DFT results

PET-MAD-S 1.6 (machine-learned potential) predicts that cubic Sr$_2$Ir (Fm$\bar{3}$m, No. 225) has a volume of 31.2 Å³ per atom. r2SCAN predicts that monoclinic Y$_3$Ru$_2$Ge$_4$ (C2/m, No. 12) has a lattice constant a of 10.73 Å, a lattice constant b of 4.315 Å, a lattice constant c of 8.145 Å, a density of 7.089 g/cm³, a mean distance to the nearest neighbour of 2.607 Å and a β of the conventional cell of 109.3 °. r2SCAN predicts that the (100) facet of orthorhombic CaMgGe (Pnma, No. 62) (11.1 Å thick) has a surface energy of 0.89 J/m². HSE06 predicts that the (110) facet of tetragonal Zr$_2$MnRh (P4/mmm, No. 123) (9.0 Å thick) (remark: doubtful) has a density of states within about 0.2 eV of the Fermi level of 0.546 states/eV per atom. SOGGA gives Pb substituting for Al (next to 6 Al, 2 Cu and 6 Ni) in CoNi3Cu2Al6 (Amm2) (1 in 12) a substitution energy of 2.62 eV. LDA predicts that the (11-20) surface of Sc4InBiN2 (P-6m2) (6.6 Å film) (remark: doubtful: it includes the strain energy of another functional's geometry) has a surface energy of 1.49 J/m². r2SCAN+SOC gives the (110) surface of AuCu4 (I4/m) (16.5 Å film) a density of states within about 0.2 eV of the Fermi level of 0.294 states/eV per atom. r2SCAN gives the (010) facet of monoclinic VMoO$_5$ (Cm, No. 8) (7.4 Å thick) a mean distance to the nearest neighbour of 1.746 Å, a distance between the film's outermost nuclei of 6.918 Å and a shortest distance between two atoms of 1.619 Å. r2SCAN+SOC predicts that the (10-10) surface of Y3PdAl5 (P-62m) (6.0 Å film) has a work function of 3.21 eV. optB88-vdW gives a (100)-cut slab of TiPd (~11 Å thick, outermost Pd replaced by Pt) a density of states within about 0.2 eV of the Fermi level of 1.215 states/eV per atom. PBEsol gives the (11-20) surface of NaSe (P63/mmc) (4.7 Å film) an ionization potential of 3.78 eV. HSE06 gives the (10$\bar{1}$0) facet of hexagonal GdPt$_2$In (P6$_3$/mmc, No. 194) (7.9 Å thick) a work function of 3.81 eV. r2SCAN+SOC gives Nb substituting for Ta in Ti3TaC2N2 (R-3m) (1 in 4) a substitution energy of 0.18 eV. MS1 predicts that Sb substituting for Bi (site 1 of 3) in AgBi3S5 (C2/m) (1 in 18) (remark: doubtful: it includes the strain energy of another functional's geometry) has a substitution energy of 0.30 eV. r2SCAN gives a neutral Cu interstitial defect in trigonal SrSbAsO$_6$ (P312, No. 149) (relative to the pure elements, supercell of 27 atoms) a formation energy of 3.25 eV. optB88-vdW gives a neutral vacancy on the C sublattice (site 1 of 5) in monoclinic Zr$_2$Ta$_4$C$_5$Si (Pm, No. 6) (relative to the pure elements, supercell of 24 atoms) (remark: doubtful: it includes the strain energy of another functional's geometry) a formation energy of 0.80 eV. LDA predicts that a neutral vacancy on the Hg sublattice (site 2 of 4) in monoclinic Hg$_4$ZnSe$_2$Te$_3$ (Cm, No. 8) (relative to the pure elements, supercell of 30 atoms) (remark: doubtful: it includes the strain energy of another functional's geometry) has a formation energy of 1.45 eV. HSEsol predicts that Ti-site Sc (7-fold site) in tetragonal Ti$_5$Se$_4$ (I4/m, No. 87) (1 out of 15) has a density of states within about 0.4 eV of the Fermi level of 0.560 states/eV per atom. HSE12s+SOC predicts that the (110) facet of cubic ScZrZn$_2$ (Fm$\bar{3}$m, No. 225) (9.3 Å thick) has a work function of 3.97 eV. PBEsol gives tetragonal TiWCo$_3$Al$_3$ (P$\bar{4}$m2, No. 115) a density of states within about 0.4 eV of the Fermi level of 1.015 states/eV per atom, a spin polarisation near the Fermi level of 0.57 % and a largest spin moment on one atom of 0.150 μB. HSE06+D3(BJ) gives a sheet of W3Mo2S6Se4 (Cm) (1 layer) a calculated band gap of 2.12 eV. HSE03 gives Cu-site As in auricupride (AuCu$_3$) (1 out of 24) a density of states within about 0.4 eV of the Fermi level of 0.261 states/eV per atom. r2SCAN+rVV10 gives the (10$\bar{1}$0) facet of trigonal Nb$_4$Mo$_3$Ru$_2$ (P$\bar{3}$m1, No. 164) (7.7 Å thick) (remark: doubtful) a density of states within about 0.2 eV of the Fermi level of 0.851 states/eV per atom. PET-OMAD-S (machine-learned potential) predicts that CdIn4As4Se (R3m) (remark: without LO-TO splitting) has a highest zone-center phonon frequency of 218 cm⁻¹. HSE06 gives tetragonal RbCuMnS$_2$ (I$\bar{4}$m2, No. 119) a largest spin moment on one atom of 4.407 μB. PBEsol predicts that Sc3MnNi2 (P4/mmm) (remark: without LO-TO splitting) has a highest zone-center phonon frequency of 280 cm⁻¹. LDA gives the (001) facet of tetragonal NiPt (I4$_1$/amd, No. 141) (9.5 Å thick) a density of states within about 0.2 eV of the Fermi level of 1.869 states/eV per atom, a spin polarisation near the Fermi level of -31.24 %, a largest spin moment on one atom of 0.672 μB, a magnetocrystalline anisotropy (positive for an easy axis) of -0.656 meV/atom, a magnetocrystalline anisotropy per area of the film (positive for an easy axis) of -7.870 mJ/m² and an orbital moment of the most magnetic element of 0.009 μB. r2SCAN predicts that trigonal MgBeZnTe$_3$ (P3m1, No. 156) has a volume of 28.2 Å³ per atom. HISS predicts that the (010) facet of monoclinic YScIn$_2$N$_4$ (P2$_1$/m, No. 11) (8.3 Å thick) has an electron affinity of 3.30 eV. r2SCAN+D3(BJ) gives a rhenium-on-molybdenum substitution (site 2 of 2) in orthorhombic WTiMo₂S₈ (Pmm2) (1/4 substitution) a lattice constant a of 3.185 Å, a lattice constant b of 12.19 Å, a lattice constant c of 5.564 Å, a mean distance from the doped site to its 6 nearest neighbours of 2.375 Å and a change in volume per atom of -0.424 %. vdW-DF2 predicts that the (10$\bar{1}$0) facet of hexagonal Sc$_3$Ru$_3$Ge$_2$Si (P$\bar{6}$2m, No. 189) (6.0 Å thick) has a density of states within about 0.2 eV of the Fermi level of 0.852 states/eV per atom. r2SCAN predicts that the (110) facet of tetragonal Ru$_4$Pt$_3$ (I4/mmm, No. 139) (9.5 Å thick) has a density of states within about 0.2 eV of the Fermi level of 1.072 states/eV per atom.